DFT results

crystal, space group, case, functional, result
FeCoSi, P-3m1, -, r2SCAN, average volume per atom 10.7 A^3/atom
Pd2InTe, P-6m2, -, PBEsol, formation energy from the elements -0.44 eV atom⁻¹
Ag2Sr, No. 74, -, r2SCAN, "line resistivity at 8 nm linewidth and 300 K (square cross-section, r2SCAN with any spin-orbit coupling correction) 22.6 micro-ohm cm; r2SCAN Drude scattering time τ of electrons at 300 K, including any SOC correction 23.2 fs; Ziman resistivity ρ_e-ph at T = 77 K 2.18 micro-ohm cm; Drude plasma frequency from r2SCAN, SOC-corrected where applicable 4.56 eV; phonon-limited TCR at 300 K (r2SCAN, including any SOC correction) 0.342 % per K; maximum-to-minimum directional resistivity ratio from r2SCAN with any spin-orbit coupling correction 1.65"
Mg2PtSi2, No. 12, (001) facet, r2SCAN, vacuum work function 4.38 eV
bcc SF6, Im-3m, -, HSE06, calculated band gap 8.58 eV
Ag6ZnIn2, P42/mnm, -, r2SCAN, net spin moment 0.00 μ_B/atom
SeF4, P212121, -, HSE06+D3, calculated lowest direct bandgap 6.23 eV; ρ 3.16 g/cm^3; energy relative to competing phases -143 meV atom⁻¹
Bi8Se9, R-3m, (0001) surface, r2SCAN+rVV10, surface energy 0.15 J m-2